Computed values

Crystal & Space group & Case & Theory & Result & observed \\
\hline
tetragonal LaNi$_2$Ge$_2$ & I4/mmm, tetragonal & at 8 gigapascals & DFT (LDA) & cell parameter a 4.053 Å; cell parameter along the c axis 9.463 Å; D$_{calc}$ 8.581 g/cm³; average nearest-neighbor distance 2.470 Å & LaNi2Ge2 (CeAl2Ga2 type, I4/mmm) at ambient pressure: a = 4.187, c = 9.918 Å \\
monoclinic BiSb$_3$Te$_6$ & C2/m, monoclinic & - & PBE+D3(BJ) & cell volume per atom 32 A^3/atom & - \\